Computed values

Task: estimate the r2SCAN result for the Ir₆La₄O₁₉(211) surface (space group I23) (remark: may be polar).
Answer: surface formation energy 1.40 J/m2

Task: estimate the r2SCAN+rVV10 result for the (102) surface of Ba3Sn2 (space group P4/mbm).
Answer: surface formation energy 0.62 J/m2

Task: estimate the r2SCAN result for the MgK₂SiO₄(012) surface (space group Pca2₁) (remark: perhaps lowered by a distortion).
Answer: surface formation energy 0.79 J/m2

Task: estimate the r2SCAN result for the (110) surface of Si2BAs (space group I-42d).
Answer: surface formation energy 1.66 J/m2